Formula; System; Method; Remark; Result
the gas-phase ligand exchange Rh(CH2CHCH2)3 + TiCl4 → Rh(CH2CHCH2)2Cl + Ti(CH2CHCH2)Cl3; -; ωB97M-V//ωB97X-D3(BJ); not checked against measurements; "298 K reaction enthalpy 78.6 kJ/mol; ΔG_rxn (100 °C, 1 bar) 61.6 kJ/mol; ΔG_rxn (200 °C, 1 bar) 57.9 kJ/mol; ΔG_rxn (300 °C, 1 bar) 54.3 kJ/mol; ΔG_rxn (400 °C, 1 bar) 50.9 kJ/mol"
gas-phase oxidative addition Ir(EtCp)(CO) + SiH2Cl2 → IrH(SiHCl2)(EtCp)(CO); -; ωB97M-V//ωB97X-D3(BJ); "this method missed its lab check on transition metals' reaction enthalpies; strong spin-orbit coupling is left out"; "298 K reaction enthalpy -327.2 kJ/mol; ΔG_rxn (100 °C, 1 bar) -251.1 kJ/mol; ΔG_rxn (200 °C, 1 bar) -230.0 kJ/mol; ΔG_rxn (300 °C, 1 bar) -208.9 kJ/mol; ΔG_rxn (400 °C, 1 bar) -187.8 kJ/mol"
the gas-phase ligand exchange MoH3Cl2 + SiH4 → MoH4Cl + SiH3Cl; -; r2SCAN-D4//ωB97X-D3(BJ); not checked against measurements; 298 K reaction enthalpy 72.2 kJ/mol
protonolysis reaction SiH2I2(g) + (CH3)2NNH2(g) → SiH2INHN(CH3)2(g) + HI(g); -; r2SCAN-D4//ωB97X-D3(BJ); -; 298 K reaction enthalpy 9.5 kJ/mol
the gas-phase reaction Mo(CO)5 + B(OH)(OSiH3)2 → MoH(OB(OSiH3)2)(CO)5; "second reactant: a molecular model of boron's hydroxyl; surface modeled: silica"; PW6B95-D3(BJ)//ωB97X-D3(BJ); "not checked against measurements; the path may end in a higher isomer of the product"; 298 K reaction enthalpy 0.5 kJ/mol
gas-phase addition Mo((CH3)3CN)2Cl2 + NH3 → Mo((CH3)3CNH)((CH3)3CN)(NH2)Cl2; -; r2SCAN-D4//ωB97X-D3(BJ); not checked against measurements; 298 K reaction enthalpy -27.6 kJ/mol
gas-phase oxidative addition Ru(chd)(CO)2 + PH3 → RuH(PH2)(chd)(CO)2; chd: 1,3-cyclohexadiene; PBE0-D3(BJ)//ωB97X-D3(BJ); "the same calculation in ωB97M-V missed its lab check on transition metals' reaction enthalpies; a species has a lower, rearranged form; the path may end in a higher isomer of the product"; 298 K reaction enthalpy -78.8 kJ/mol
the gas-phase ligand exchange Pt(CH3)2(cod) + SiH2Cl2 → PtH(CH3)(cod) + SiHCl2CH3; cod: 1,5-cyclooctadiene; PBE0-D3(BJ)//ωB97X-D3(BJ); not checked against measurements; 298 K reaction enthalpy -55.9 kJ/mol
the gas-phase protolysis RhCl(PF3)2 + HN(CH3)2 → Rh(N(CH3)2)(PF3)2 + HCl; -; ωB97M-V//ωB97X-D3(BJ); this method missed its lab check on transition metals' reaction enthalpies; "298 K reaction enthalpy 73.7 kJ/mol; ΔG_rxn (100 °C, 1 bar) 84.4 kJ/mol; ΔG_rxn (200 °C, 1 bar) 87.5 kJ/mol; ΔG_rxn (300 °C, 1 bar) 90.3 kJ/mol; ΔG_rxn (400 °C, 1 bar) 93.1 kJ/mol"
the gas-phase ligand exchange Hf(CH3)Cl3 + Al(CH3)3 → Hf(CH3)2Cl2 + Al(CH3)2Cl; -; r2SCAN-D4//ωB97X-D3(BJ); not checked against measurements; 298 K reaction enthalpy 24.6 kJ/mol
homogeneous gas reaction in which NbCl5 and GeH4 swap ligands to yield NbHCl4 and GeH3Cl; -; ωB97M-V//ωB97X-D3(BJ); not checked against measurements; "298 K reaction enthalpy 28.1 kJ/mol; ΔG_rxn (100 °C, 1 bar) 17.2 kJ/mol; ΔG_rxn (200 °C, 1 bar) 14.0 kJ/mol; ΔG_rxn (300 °C, 1 bar) 10.8 kJ/mol; ΔG_rxn (400 °C, 1 bar) 7.6 kJ/mol"
gas-phase oxidative addition of GeH4 to RhH(CO)3 to form RhH2(GeH3)(CO)3; -; r2SCAN-D4//ωB97X-D3(BJ); the same calculation in ωB97M-V missed its lab check on transition metals' reaction enthalpies; 298 K reaction enthalpy -68.8 kJ/mol